orthorhombic GdPt [Pnma] | r2SCAN meta-GGA | reflectance (450 nm) 48 % | reflectance (550 nm) 44 % | reflectance (633 nm) 43 % | reflectance (650 nm) 43 %
rhombohedral ordered AgGa0.5Al0.5 [R3m] | r2SCAN meta-GGA | reflectance (450 nm) 76 % | reflectance (550 nm) 75 % | reflectance (633 nm) 76 % | reflectance (650 nm) 76 %
CaNiGeH [P4/nmm] | r2SCAN meta-GGA | reflectance (450 nm) 32 % | reflectance (550 nm) 41 % | reflectance (633 nm) 50 % | reflectance (650 nm) 51 %
cubic Sr5Ir6O18 [Im-3] | r2SCAN meta-GGA | reflectance (450 nm) 22 % | reflectance (550 nm) 17 % | reflectance (633 nm) 11 % | reflectance (650 nm) 10 %
tetragonal V5WSi2 [P-4m2] | r2SCAN meta-GGA | reflectance (450 nm) 58 % | reflectance (550 nm) 59 % | reflectance (633 nm) 58 % | reflectance (650 nm) 58 %
monoclinic Ho5S7 [C2/m] | r2SCAN meta-GGA | reflectance (450 nm) 19 % | reflectance (550 nm) 15 % | reflectance (633 nm) 14 % | reflectance (650 nm) 14 %
tetragonal Cu2TiSn [P4/mmm] | r2SCAN meta-GGA | reflectance (450 nm) 43 % | reflectance (550 nm) 39 % | reflectance (633 nm) 47 % | reflectance (650 nm) 49 %
hexagonal Nb4InGaB2 [P-6m2] | r2SCAN meta-GGA | reflectance (450 nm) 49 % | reflectance (550 nm) 45 % | reflectance (633 nm) 46 % | reflectance (650 nm) 46 %
trigonal Ti3NbSn2C2 [P3m1] | r2SCAN meta-GGA | reflectance (450 nm) 49 % | reflectance (550 nm) 46 % | reflectance (633 nm) 45 % | reflectance (650 nm) 46 %
HfCu7Al5 [Imm2] | r2SCAN meta-GGA | reflectance (450 nm) 56 % | reflectance (550 nm) 58 % | reflectance (633 nm) 60 % | reflectance (650 nm) 61 %
tetragonal Hf4NbAl3 [P4/mmm] | r2SCAN meta-GGA | reflectance (450 nm) 58 % | reflectance (550 nm) 59 % | reflectance (633 nm) 59 % | reflectance (650 nm) 59 %
tetragonal La2Pt3ZnAl4 [P-4m2] | r2SCAN meta-GGA | reflectance (450 nm) 52 % | reflectance (550 nm) 56 % | reflectance (633 nm) 59 % | reflectance (650 nm) 61 %
hexagonal Sr2Pd6As3 [P-62m] | r2SCAN meta-GGA | reflectance (450 nm) 51 % | reflectance (550 nm) 51 % | reflectance (633 nm) 52 % | reflectance (650 nm) 52 %
cubic AgMnO3 [Im-3] | r2SCAN+U | reflectance (450 nm) 32 % | reflectance (550 nm) 29 % | reflectance (633 nm) 26 % | reflectance (650 nm) 26 %
orthorhombic Y3MgCuAu2In2 [Amm2] | r2SCAN meta-GGA | reflectance (450 nm) 51 % | reflectance (550 nm) 54 % | reflectance (633 nm) 59 % | reflectance (650 nm) 60 %
La4SnBiSe2 [P2/m] | r2SCAN+rVV10 | reflectance (450 nm) 33 % | reflectance (550 nm) 34 % | reflectance (633 nm) 33 % | reflectance (650 nm) 33 %